Simulation summary

Crystal, System, Functional, Remark, "Log10 of the rate constant of crossing the barrier in s⁻¹ (from the start of the path, 400 °C)", "Log10 of the rate constant of crossing the barrier in s⁻¹ (from the start of the path, 600 °C)", "Log10 of the rate constant of crossing the barrier in s⁻¹ (from the start of the path, 800 °C)", "Log10 of the rate constant of crossing the barrier in s⁻¹ (from the start of the path, 1000 °C)"
otherwise H-covered Si(001)-(2×1) with SB steps (nonrebonded), "reaction AsH2* + H* → AsH* + H2(g) (elimination from an adsorbed fragment; the group's H leaves with the other site's H, and its As atom bonds to that site) at two neighbouring atoms of a step's edge (Si-AsH2 and Si-H), cell cross-section 4.73 nm² parallel to the surface", transition-state theory on RPBE//r2SCAN+rVV10, not checked against measurements, -0.1, 3.2, 5.2, 6.6